Computed values

HSE06 on r²SCAN geometries gives an O atom (bonded to 1 In, 1 Ga and 2 Zn at 1.94 to 2.20 Å) in amorphous InGaZnO4 of low density (5.24 g/cm³) (defect-free, quenched sample 7) (remark: such values missed their lab check; a learned potential made the glass) a C_Q(¹⁷O) of 2.93 MHz.